DFT results

Compound & Symmetry & Case & Theory & Remark & Surface energy [J/m2] & observed \\
\hline
CuPt-ordered In0.5Ga0.5Sb & - & (11-26)-oriented surface & r2SCAN & - & 0.56 & - \\
TaNb4C4 & C2/m & (31-2)-oriented surface & r2SCAN+rVV10 & - & 2.24 & - \\
SrBi2O4 & C2/m & (100)-oriented surface & r2SCAN+rVV10 & - & 0.18 & - \\
Hf3PtN & Cmcm & (131) surface & r2SCAN & - & 2.16 & - \\
calcium pyroniobate (Ca2Nb2O7) & Cmcm & (010)-oriented surface & r2SCAN & - & 0.70 & - \\
Cd3TeSe2 & P3m1 & (11-20)-oriented surface & r2SCAN+rVV10 & - & 0.37 & - \\
LiMgIn & P3m1 & (01-11)-oriented surface & r2SCAN & - & 0.53 & - \\
YCrB4 & Pbam & (211) surface & r2SCAN & - & 2.55 & - \\
PdCd6 & Cmcm & (201)-oriented surface & r2SCAN & perhaps lowered by a distortion & 0.77 & - \\
Zn2Si2As3P & C2 & (30-1)-oriented surface & r2SCAN+rVV10 & - & 0.99 & - \\
ErYAl2O6 & Pmc21 & (100)-oriented surface & r2SCAN & - & 1.87 & - \\
Al2O3 & Pbcn & (001) surface & r2SCAN & - & 1.96 & Al2O3 (phase not stated): mean surface energy = 0.905 J/m² (polycrystal) \\
Ag2SbSe3 & Pnma & (101)-oriented surface & r2SCAN+rVV10 & - & 0.44 & - \\
SrLaMgNbO6 & Pc & (11-3)-oriented surface & r2SCAN & - & 1.32 & - \\
LiTiGa6 & P4/mmm & (201)-oriented surface & r2SCAN & - & 0.78 & - \\
Cd2ZnSe3 & Imm2 & (132)-oriented surface & r2SCAN & - & 0.38 & - \\
NaAsS2 & P21/c & (110)-oriented surface & r2SCAN+rVV10 & - & 0.28 & - \\
Sr-hardystonite (strontium zinc silicate) & - & (001)-oriented surface & r2SCAN & - & 1.18 & - \\
Ge3SbTe6 & P21/m & (20-3)-oriented surface & r2SCAN+rVV10 & - & 0.26 & - \\
MgAl10O16 & Cm & (10-1)-oriented surface & r2SCAN & - & 1.43 & - \\
CaAs2 & I4122 & (100)-oriented surface & r2SCAN & may be polar & 0.55 & - \\
SrIn12O19 & P63/mmc & (0001)-oriented surface & r2SCAN+rVV10 & may be polar & 1.39 & - \\
TaV3 & Fm-3m & (110)-oriented surface & r2SCAN & - & 2.46 & - \\
Sr2RuTaO6 & P21/c & (112) surface & r2SCAN & - & 1.43 & - \\